compound; case; functional; remark; thermochemical threshold Eth(0 K) [eV]
gas-phase dissociative electron attachment e⁻ + MeOH → CH2OH + H⁻; parent molecule: methanol; ωB97M-V//ωB97X-D3(BJ); not checked against measurements; 3.28
gas-phase dissociative electron attachment e⁻ + Si(NMe2)(OH) → Si(OH) + NMe2⁻; -; r2SCAN-D4//ωB97X-D3(BJ); not checked against measurements; 3.38
the gas-phase dissociative ionization e⁻ + IrMe(CO)2 → IrMe(CO)⁺ + CO + 2 e⁻; -; PBE0-D3(BJ)//ωB97X-D3(BJ); not checked against measurements; 10.12
polar dissociation of an isolated CF₃OCHF₂ molecule to CF₃OCHF⁺ and F⁻ by electron impact; parent molecule: difluoromethyl trifluoromethyl ether; PBE0-D3(BJ)//ωB97X-D3(BJ); not checked against measurements; 9.85
dissociative ionization of gaseous TaF₄(NCO) into TaF₃(NCO) + F⁺ + 2 e⁻ by electron impact; -; PBE0-D3(BJ)//ωB97X-D3(BJ); not checked against measurements; 23.25
the gas-phase dissociative electron attachment e⁻ + 4-ClC6H4NH2 → C6H6N⁻ (SMILES Nc1cc[c]cc1) + Cl; parent molecule: 4-chloroaniline; PBE0-D3(BJ)//ωB97X-D3(BJ); not checked against measurements; 3.37
dissociative ionization of gaseous SiH₂I into SiH₂ + I⁺ + 2 e⁻ by electron impact; -; ωB97M-V//ωB97X-D3(BJ); not checked against measurements; 12.42
the gas-phase dissociative ionization e⁻ + Rh(OH)3 → Rh(OH)2 + OH⁺ + 2 e⁻; -; r2SCAN-D4//ωB97X-D3(BJ); not checked against measurements; 16.08